DFT results

ScIr2In in Fm-3m; DFT (r2SCAN); mass per unit volume: 13.68 g/cc; cohesive energy (E_coh): 5.90 eV/atom; total density of states (TDOS) at EF: 0.113 per eV per atom